HSE06 predicts that a disordered solid solution of PbHf0.5Zr0.5O3 in No. 55 has an energy gap to the conduction band edge at the zone-boundary point k = (0.5, 0, 0) of 4.08 eV.

HSE06 gives a disordered solid solution of Cd0.25Zn0.75TiO3 in No. 148 a conduction band edge near k = (0, 0.29, 0.14) relative to the VBM of 4.85 eV, a conduction band edge near k = (0.13, 0.11, 0.35) relative to the VBM of 4.97 eV, a conduction band edge near k = (0, 0, 0.52) relative to the VBM of 5.11 eV and an energy gap to the conduction band edge at the Γ point of 5.12 eV.

HSE06 predicts that a disordered solid solution of Bi2S1.5Se1.5 in No. 62 has a conduction band edge near k = (0, 0.14, 0) relative to the VBM of 1.86 eV, a conduction band edge near k = (0, 0.26, 0) relative to the VBM of 1.88 eV and a conduction band edge near k = (0.31, 0.31, 0) relative to the VBM of 1.88 eV.

HSE06 gives a disordered solid solution of CuAl0.5In0.5Te2 in No. 122 an energy gap to the conduction band edge at the zone-boundary point k = (0.5, 0.5, 0) of 1.82 eV and a conduction band edge near k = (0.06, 0, 1) relative to the VBM of 2.00 eV.